DFT results

Q: What does HSE06 give for monoclinic calcium lead oxide (CaPb2O5) (space group No. 15)?
A: The theoretical smallest valence-to-conduction band separation at the same k-point is 1.78 eV.

Task: estimate the r2SCAN result for Li2HfO3 (space group C2/c).
Answer: crystal density 6.69 g cm⁻³, decomposition energy (negative if stable) -23 meV atom⁻¹ and E_coh per atom 6.01 eV/atom
In the lab, Li2HfO3 (Cc) shows a density of 6.54 g/cm³ (directly measured, not X-ray density).

Q: What does PBEsol give for 4H-Al3GaN4 (thickness 3.3 µm, doping 7e15 cm⁻³)?
A: The energy of formation from the binary constituents is 12.8 meV atom⁻¹.

Task: estimate the PBEsol result for trigonal titanium rhenium osmium nitride (TiRe4OsN2) (space group No. 164) (compare: mixture).
Answer: V_PBEsol 11.94 Å3/atom and PBEsol formation energy -0.511 eV/atom